Calculated properties

| Compound | Space group | Method | Result |
|---|---|---|---|
| Li2HfCl6 | R-3, no. 148 | r2SCAN+rVV10 | hole effective mass mh* harmonically averaged over directions 1.391 m_e |
| BeAg2I4 | I-42m, no. 121 | vdW-DF3-opt2 | hole effective mass mh* harmonically averaged over directions 0.529 m_e |
| Ag2GaScS4 | I-4, no. 82 | GGA-PBEsol | hole effective mass mh* harmonically averaged over directions 2.095 m_e; VRH shear modulus G 13.16 GPa; Hill-averaged Young's modulus 37.12 GPa; C11 77.93 GPa; C12 62.41 GPa |
| MgHg2S3 | Cmc21, no. 36 | GGA-PBEsol | hole effective mass mh* harmonically averaged over directions 0.300 m_e; VRH shear modulus G 16.13 GPa; Hill-averaged Young's modulus 44.33 GPa; Poisson's ratio (Voigt–Reuss–Hill average) 0.374; longitudinal wave speed cL in a polycrystal 3.676 km/s |